DFT results

vdW-DF run on Y3Ag3Si2Ge (P-62m), (10-10) surface, 18.1 Å film finished: work function = 2.49 eV
r²SCAN+rVV10 run on ScTeSe (Cmcm), (010) facet, slab thickness = 14.5 Å finished: work function = 6.38 eV
hybrid DFT (HSE06) run on ZrGe3, slab cut parallel to the (001) plane, approx. thickness 10 Å, Sc instead of the outermost Zr (remark: doubtful: this k-mesh is coarse for a metal) finished: work function = 4.35 eV
DFT (r2SCAN) run on BiSc3Te2 (I4/mmm), (001) facet, slab thickness = 8.8 Å finished: work function = 3.07 eV
DFT (r2SCAN) run on TiAuAl, (11-20) film, about 9 Å thick, with Ga for the outermost Al finished: work function = 4.67 eV
DFT-PBEsol run on TlYMg (P-62m), (10-10) facet, slab thickness = 6.5 Å finished: work function = 3.28 eV
DFT-PBEsol run on Y4ScSe4 (I4/m), (110) surface, 18.5 Å film finished: work function = 3.10 eV
DFT-PBEsol run on NiZrSi (I4/mmm), (001) facet, slab thickness = 19.4 Å finished: work function = 3.08 eV
hybrid DFT (HSE06) run on SrMgGe3 (Cmcm), (001) surface, 8.1 Å film (remark: doubtful) finished: work function = 3.95 eV
r²SCAN+SOC run on MoZrN (P4/nmm), (100) facet, slab thickness = 6.4 Å finished: work function = 3.26 eV
r²SCAN+SOC run on NbTi5C6 (C2/m), (010) surface, 4.6 Å film finished: work function = 3.96 eV
DFT-PBEsol run on GaPdLa (P-62m), (10-10) facet, slab thickness = 6.2 Å finished: work function = 2.55 eV
DFT-PBEsol run on Mo8WNb2 (C2/m), (100) facet, slab thickness = 7.8 Å finished: work function = 3.99 eV
r²SCAN+D3(BJ) run on AlPd4YMg2 (R-3m), (11-20) facet, slab thickness = 11.3 Å finished: work function = 3.94 eV
hybrid DFT (HSE06) run on Pd2PtCo3 (C2/m), (100) facet, slab thickness = 10.9 Å finished: work function = 4.46 eV
optB88-vdW run on Sn2GaY6 (P-62m), (10-10) facet, slab thickness = 7.1 Å finished: work function = 2.60 eV
DFT (LDA) run on AuNi (P4/nmm), (001) facet, slab thickness = 20.8 Å finished: work function = 5.36 eV
DFT-PBEsol run on In4ScY3, slab cut parallel to the (110) plane, approx. thickness 10 Å, Al instead of the outermost In finished: work function = 3.54 eV
DFT (r2SCAN) run on AlFe2B2 (P4/mbm), (101) facet, slab thickness = 8.8 Å (remark: doubtful) finished: work function = 4.38 eV
r²SCAN+D3(BJ) run on SnRh6Mg5 (Cmmm), (010) facet, slab thickness = 6.6 Å finished: work function = 4.35 eV
BEEF-vdW run on Al5CuRu4 (P4/mmm), (101) facet, slab thickness = 11.8 Å finished: work function = 4.13 eV
r²SCAN+D4 run on InAuCa (Pnma), (100) facet, slab thickness = 3.6 Å finished: work function = 2.86 eV
rev-vdW-DF2 run on Al2CuRu3 (P-3m1), (10-10) facet, slab thickness = 14.5 Å finished: work function = 4.87 eV
DFT (r2SCAN) run on NiPdGeSi (Pmn21), (100) facet, slab thickness = 5.0 Å finished: work function = 4.52 eV